[r2SCAN+U+rVV10] NiO2 (R-3m): electron effective mass = 0.94 mₑ
[r2SCAN+rVV10] ordered RbPbAs0.5P0.5 (P3m1, #156): electron effective mass = 0.25 mₑ
[r2SCAN+rVV10] Cs2Mg3GeAs4 (C222, #21): electron effective mass = 0.46 mₑ
[r2SCAN+rVV10] C8H14N2O7S2 (P2/c): electron effective mass = 13.00 mₑ
[r2SCAN] Ba2PbO3 (P-1, #2): electron effective mass = 1.00 mₑ
[r2SCAN+rVV10] RbPaS3 (Pm-3m, #221): electron effective mass = 3.90 mₑ
[r2SCAN+rVV10] CuAsO4 (C2/m, #12): electron effective mass = 3.50 mₑ
[r2SCAN] Fr2Cu2F7 (C2/m, #12): electron effective mass = 10.00 mₑ
[r2SCAN+rVV10] CuRuBr6 (C2/m, #12): electron effective mass = 1.80 mₑ
[r2SCAN] Sr2IrNbO6 (P21/m, #11): electron effective mass = 1.10 mₑ
[r2SCAN+rVV10] MgCdTe2 (R3m): electron effective mass = 0.15 mₑ
[r2SCAN] Na2HfGe2O7 (P-1): electron effective mass = 0.46 mₑ
[r2SCAN+rVV10] K2AcNpSe4 (P2/m, #10): electron effective mass = 0.61 mₑ
[r2SCAN] K2Li2ZrSe4 (C2/m, #12): electron effective mass = 0.57 mₑ
[r2SCAN+U] Mg30AlVO32 (P4/mmm, #123): electron effective mass = 0.83 mₑ
[r2SCAN] AcWO4F (C2/m, #12): electron effective mass = 1.60 mₑ
[r2SCAN] Ag2UO2(PO4)2 (C2/m, #12): electron effective mass = 4.50 mₑ
[r2SCAN] NaLi5Br6 (C2/m, #12): electron effective mass = 0.37 mₑ
[r2SCAN+rVV10] GdBiO2I2 (P4mm, #99): electron effective mass = 0.27 mₑ
[r2SCAN+rVV10] CaAu2F12 (C2): electron effective mass = 6.30 mₑ
[r2SCAN+rVV10] RbK2TlBr6 (R3, #146): electron effective mass = 1.30 mₑ
[r2SCAN+U] Mg5CoO6 (C2/m, #12): electron effective mass = 24.00 mₑ
[r2SCAN+U] AgCrF4 (Pmna, #53): electron effective mass = 2.30 mₑ
[r2SCAN+rVV10] La7MnCl12 (R-3, #148): electron effective mass = 1.90 mₑ